DFT results

crystal; system; method; remark; result
aqueous conversion of [Fe(H2PO2)(H2O)5]²⁺ (octahedral, sextet, ligand bound by 1 O) to [Fe(H2PO2)(H2O)6]²⁺ (pentagonal bipyramidal, sextet, ligand bound by 1 O); "balanced by liquid water; ligand, in any protonation state: hypophosphite"; LC-ωPBE-D3(BJ)/SMD//B3LYP-D4 with no outer waters; not checked against measurements; standard Gibbs energy change (ΔG°, 25 °C) 45.5 kJ/mol
AlN; nearest-neighbor C_N–Si_Al pair, lowest-energy configuration for each charge state; HSE06 hybrid DFT; "the pair may not be bound; not checked against measurements"; "relaxation volume ΔV_rel of the +2 charge state, Fermi energy at the valence band edge 2.2 Å³; relaxation volume (charge state +2, electron reservoir at the CBM) 16.2 Å³; dΔE_f/dε for (001) in-plane biaxial strain (positive in tension), q = +2, εF = 0 at the VBM 124 meV/%; strain derivative of the defect formation energy for uniaxial stress along [100] (tensile strain positive), charge state +2, EF at the VBM, minimum over defect orientations 21 meV/%; upper limit over orientations of the formation energy vs. tensile strain slope, uniaxial stress along [100], charge +2, Fermi energy at the valence band edge 90 meV/%"